- antiperovskite Ti$_3$InC (Pm$\bar{3}$m): r²SCAN formation enthalpy -0.65 eV/atom
- 211 MAX phase Cr$_2$AlC: r²SCAN formation enthalpy -0.13 eV/atom
- Y2O2(O2) (C2/m), temperature: 300: HSE lattice thermal conductivity along the most conductive direction at 300 K from the Boltzmann transport equation with HSE06 17.86 W m-1 K-1, orientation-averaged phonon thermal conductivity at 300 K excluding phonon-isotope scattering (BTE with the HSE06 hybrid functional) 16.95 W m-1 K-1, four-phonon scattering fraction for heat-carrying phonons at 300 K (BTE, HSE06) 3.3 %, Λ at κ$_{cum}$/κ$_L$ = 0.5 (HSE06 phonon BTE, 300 K) 43.4 nm, κ$_L$ along a at 300 K (HSE06, BTE) 17.56 W m-1 K-1, lattice thermal conductivity κ$_b$ at 300 K from HSE06 BTE calculations 17.84 W m-1 K-1
- Ta5W4 (I4/mmm), (112) surface: r²SCAN surface energy per unit area 3.14 J m⁻²
- Ti$_3$B$_3$N (Cmcm), (010)-oriented surface: r2SCAN+rVV10 surface energy per unit area 2.37 J m⁻²
- AgCuCdSnS$_4$ (I$\bar{4}$), (001)-oriented surface: r²SCAN (remark: may be polar) surface energy per unit area 0.98 J m⁻²
- AgGaAl$_4$S$_8$ (F$\bar{4}$3m): r²SCAN bulk elastic modulus 90 GPa
- Mg$_2$WO$_5$ (Cmcm): r2SCAN, of the electrons alone, at long wavelengths n 1.964, Δn 0.138
- Th2Pd (I4/mcm), (111) surface: r²SCAN surface energy per unit area 1.32 J m⁻²
- ZrSe$_2$ (P$\bar{3}$m1): strained cells' stresses (r2SCAN+rVV10) longitudinal elastic constant c$_l$ (input to AMSET) 66 GPa
- HgAgAsO4 (Fdd2): r²SCAN elastic shear modulus 12 GPa, E-modulus 35 GPa
- BeP$_2$ (C2/c): AMSET without the carriers' screening of phonons (r2SCAN's bands fitted to HSE06's, with spin-orbit coupling) p-type carrier mobility at 600 K computed with AMSET 388 cm²/Vs, maximum p-type power factor at 600 K from AMSET 54.0 μW/(cm K²), thermoelectric power from AMSET for 10¹⁹ holes/cm³ at 600 K 417 μV/K, dimensionless figure of merit at 600 K, optimized over hole concentration, for an assumed phonon thermal conductivity 1.52, hole drift mobility along the second-best axis at T = 600 K from AMSET 400 cm²/Vs, intrinsic hole–polar-phonon scattering rate at 600 K 4.1 per ps